Q: What does r²SCAN give for Ni2 Te1 Y2 (P-6m2, No. 187)?
A: The phonon-limited resistivity at 300 K is 88.3 μΩ cm.

Task: estimate the r²SCAN result for magnesium selenide (P42/mnm, No. 136) ((100) biaxial strain, ε = -0.8%).
Answer: energy relative to the unstrained cell 0.281 meV/atom and mean in-plane stress, positive in tension -0.204 GPa